HfH3(CH3O) + AlH3 → HfH4 + AlH2(CH3O) (gas-phase ligand exchange) / transition-state theory with Eckart tunneling on CCSD(T)//ωB97X-D3(BJ) (remark: not checked against measurements; in ωB97M-V at 300 °C it's limited by the products' separation, so only an upper bound; overstated, as the saddle lies below the reactants; the pair may be trapped as a complex; its basis overbinds saddles with such heavy atoms, so the barrier is probably too low) / log10 k at 100 °C (high-pressure limit, k in cm³ molecule⁻¹ s⁻¹) -22.5 / log10 k at 200 °C (high-pressure limit, k in cm³ molecule⁻¹ s⁻¹) -19.7 / log10 k at 300 °C (high-pressure limit, k in cm³ molecule⁻¹ s⁻¹) -17.8 / log10 k at 400 °C (high-pressure limit, k in cm³ molecule⁻¹ s⁻¹) -16.5